Task: estimate the r2SCAN on HSE06 geometries result for Os on In's site in bixbyite In2O3 (Ia-3) (charge +2, spin 3/2, on the In site with 6 O at a mean 2.18 Å, about S6 symmetry, nucleus: In with 6 O at 2.11 to 2.24 Å, 3.86 Å from the atom with the most spin, mean of 6 alike) (remark: the isotropic part lacks core polarization).
Answer: Fermi contact hyperfine parameter a of ¹¹⁵In 10.9 MHz and ¹¹⁵In anisotropic HF coupling A<sub>aniso</sub> (A∥ = A<sub>iso</sub> + 2A_aniso) 0.81 MHz